First-principles data

With rev-vdW-DF2, we obtain for S-site W in free-standing 2H-MoS2 single layer (remark: not checked against measurements) a neutral defect formation energy referenced to bcc W and α-S of 6.44 eV. With PBEsol ΔSCF on r²SCAN+rVV10 geometries, we obtain for an N atom (in C8H24N4Ta; bonded to 2 C and Ta; one of 2 alike) of reacted Ta(NMe2)5 (split into C8H24N4Ta (on Mo) and C2H6N (on Mo)) on bare Mo(110) slab (surface concentration Γ = 0.89 nm⁻²) (remark: not checked against measurements; other products may be lower; the hole is probably overscreened in this small cell; a charge-transfer final state, so the main line may lie higher) a ΔBE(N 1s) vs. the mean BE of inequivalent N atoms bonded to 2 C and Ta in Ta(NMe2)5(g), after adding the work function Φ of the adsorbate-free surface of -0.05 eV.